hexagonal lanthanum sesquioxide [#164], Si atom occupying a La lattice site next to a N atom occupying an O lattice site (Si_La–N_O), charge -1, spin 1/2, on the O site with 4 La at a mean 2.39 Å, about C1 symmetry, nucleus: La with 7 O at 2.41 to 2.94 Å, with the most spin / DFT-HSE06 (remark: this charge is never the stable one; the cell is far too small for this state; the isotropic part lacks core polarization) / ¹³⁹La isotropic hyperfine coupling constant: 36.3 MHz / b(¹³⁹La) (A∥ = a_iso + 2b): 10.9 MHz
reaction Cu(acac)2* → Cu(CH3C(O)CHC(CH2)O)(acac)* + H* on Al/Cu-terminated θ-CuAl2(101), acac: acetylacetonate / r2SCAN+rVV10//rev-vdW-DF2 (remark: the same calculation in rev-vdW-DF2 missed its lab check; it probably has a faster way to split) / activation energy from the adsorbed reactant: 0.74 eV / transition-state level on the energy profile, with the gas-phase reactant as zero: -3.87 eV
α-cristobalite SiO2(101) with 4.9 single silanols per nm², N atom (in C16H41N4Nb; bonded to H, 2 C and Nb; donating an H bond to O; N-C 1.48 to 1.50 Å, N-Nb 2.29 Å) of reacted Nb(NtBu)(NEt2)3 (turned into C16H41N4Nb (with H2 from the slab, on O)), coverage 0.61 per nm² / PBEsol ΔSCF on r2SCAN+rVV10 geometries (remark: not checked against measurements; other products may be lower) / core-level N 1s binding-energy shift (relative to N bonded to 2 C and Nb in gaseous Nb(NtBu)(NEt2)3, a mean over 3 such atoms): 1.97 eV
hafnium(IV) oxide (HfO2), O PKA, 192-atom baddeleyite supercell (monoclinic, a < b < c, β = 99°) at 0 K, recoiling atom bonded to 3 Hf, launched along [0.28 -0.91 -1] 45° away from a bonded-neighbour direction, passing the O atom 2.5 Å ahead at 0.3 Å, one trajectory, recoil energy 39.1 eV / r2SCAN molecular dynamics / number of hafnium vacancies remaining: 0.00 / number of oxygen vacancies remaining: 1 / final N_int + N_off-site + N_antisite: 2 / number of replacement atoms (excluding antisites): 1 / final distance of the primary recoil atom from its original lattice site: 0.2 Å